Simulation summary

[PBEsol] Zr2Fe8SiGe3 [Amm2, #38], ferromagnetic: electronic DOS in a window of about ±0.4 eV centered on the Fermi energy = 0.926 states/eV per atom, electron spin polarization in an energy window around E_F = -0.51 %, largest local spin magnetic moment μ_spin = 1.032 μB
[r2SCAN] Sn9Si2C [P3m1, #156], under uniaxial strain of -0.8% in the [1-100] direction: electronic DOS in a window of about ±0.4 eV centered on the Fermi energy = 0.185 states/eV per atom, strain energy = 0.514 meV/atom, applied uniaxial stress (σ > 0 for tension) = -0.606 GPa
[PBEsol] YLu5Ru4Ni2 [I4/mmm, #139], 4.5 GPa: electronic DOS in a window of about ±0.4 eV centered on the Fermi energy = 0.508 states/eV per atom
[rev-vdW-DF2] Hf4ZrSe8Te2 [P3m1, #156]: electronic DOS in a window of about ±0.4 eV centered on the Fermi energy = 0.212 states/eV per atom
[r2SCAN] VPdSi [Pnma]: electronic DOS in a window of about ±0.4 eV centered on the Fermi energy = 0.581 states/eV per atom, electron spin polarization in an energy window around E_F = 31.47 %, largest local spin magnetic moment μ_spin = 1.098 μB
[BEEF-vdW] TiWRu3Co2Ni [I2_12_12_1, #24]: electronic DOS in a window of about ±0.4 eV centered on the Fermi energy = 1.063 states/eV per atom
[r2SCAN+D3(BJ)] V2Nb2S5Se3 [Pm, #6], ferromagnetic (001) planes stacked antiferromagnetically: electronic DOS in a window of about ±0.4 eV centered on the Fermi energy = 0.462 states/eV per atom, electron spin polarization in an energy window around E_F = 2.71 %, largest local spin magnetic moment μ_spin = 1.417 μB
[PBEsol] Ni5Cu7 [P3m1], -1.2% biaxial strain in the (0001) plane: electronic DOS in a window of about ±0.4 eV centered on the Fermi energy = 0.928 states/eV per atom, electron spin polarization in an energy window around E_F = -32.13 %, largest local spin magnetic moment μ_spin = 0.438 μB, strain energy = 4.258 meV/atom, mean in-plane normal stress in the tension-positive convention = -5.037 GPa
[PBEsol] NaCa3Ta4N8 [R-3m, #166], under uniaxial strain of +1.5% in the [11-20] direction: electronic DOS in a window of about ±0.4 eV centered on the Fermi energy = 0.299 states/eV per atom, strain energy = 3.024 meV/atom, applied uniaxial stress (σ > 0 for tension) = 5.596 GPa
[rMGGAC] WCr2PtC [P4/mmm, #123]: electronic DOS in a window of about ±0.4 eV centered on the Fermi energy = 0.612 states/eV per atom, largest local spin magnetic moment μ_spin = 2.296 μB
[vdW-DF2] Ga5Al3NSb7 [Pmm2]: electronic DOS in a window of about ±0.4 eV centered on the Fermi energy = 0.159 states/eV per atom
[revTPSS] Pd3InSn2 [P-6m2, #187]: electronic DOS in a window of about ±0.4 eV centered on the Fermi energy = 0.509 states/eV per atom